| Crystal | System | Functional | Remark | Unrelaxed removal energy of neutral F (all atoms fixed) [eV] |
|---|---|---|---|---|
| rearranged form of amorphous HfO2 with F | recoil ejection of F from the surface, kick along the outward normal to the F atom, which has 1 F-Hf bond to the surface and is outermost, 1.19 nm² cell at 0 K | r2SCAN+rVV10 on r2SCAN geometries | not checked against measurements; a learned potential made the glass | 7.35 |